Calculated properties

According to HSE06 on r2SCAN geometries, a Zn atom (bonded to 3 O and 1 H; to 4 O without the defect; 2.24 Å from the defect) at an O vacancy holding one H (charge -1; as H on metal; the missing O was bonded to 1 Ga and 2 Zn; nearest metals Ga at 1.8 Å, Zn at 2.3 Å, Zn at 2.7 Å, In at 3.1 Å and Ga at 3.8 Å) in low-density amorphous InGaZnO$_{4}$ (4.75 g/cm³) (remark: such values missed their lab check; a learned potential made the glass; metals trap two of the electrons, and in HSE06 such forms are almost never as stable as charge +1) has a ⁶⁷Zn quadrupolar coupling constant C_Q of 48.6 MHz.